Computed values

At the SevenNet-0 (machine-learned potential) level, LaFeSi (space group P4/nmm) (-4.5% uniaxial strain along [001]) (remark: without LO-TO splitting) shows a top zone-centre optical mode of 380 cm⁻¹. At the PET-OMat-S (machine-learned potential) level, intermetallic Au<sub>3</sub>Ag<sub>2</sub>Sn (space group No. 12) (remark: without LO-TO splitting) shows a top zone-centre optical mode of 143 cm⁻¹. At the GGA-PBEsol level, TiGeO4 (space group Cmmm) (remark: without LO-TO splitting) shows a top zone-centre optical mode of 799 cm⁻¹. At the PBE+D3(BJ) level, MoSe<sub>2</sub>Te<sub>2</sub>W (space group No. 187) (biaxial ε<sub>∥</sub> = -2.25%, (0001) plane) (remark: without LO-TO splitting) shows a top zone-centre optical mode of 344 cm⁻¹. According to GGA-PBEsol, β-SbO2 (space group C2/c) (remark: without LO-TO splitting) has a top zone-centre optical mode of 756 cm⁻¹. At the r2SCAN+D3(BJ)-ATM level, NbWS4 (space group P-6m2) (remark: without LO-TO splitting) shows a top zone-centre optical mode of 421 cm⁻¹. According to PET-OMat-S (machine-learned potential), intermetallic PtNi<sub>2</sub>Fe<sub>3</sub> (space group No. 156) (remark: without LO-TO splitting) has a top zone-centre optical mode of 258 cm⁻¹. At the r²SCAN level, HfZrC2 (space group R-3m) (+2% biaxial strain in the (0001) plane) (remark: without LO-TO splitting) shows a top zone-centre optical mode of 667 cm⁻¹.